{"formula": "Sc2MoSi2", "sg": "P4/mbm", "xc": "r2SCAN+SOC", "density of states within about 0.2 eV of the Fermi energy [states/eV per atom]": 0.527}
{"formula": "LaY3Bi2AsTe", "sg": "C2/m", "xc": "r2SCAN", "avg. distance from La to its 6 NNs [Å]": 3.128, "avg. distance from Y to its 6 NNs [Å]": 3.128}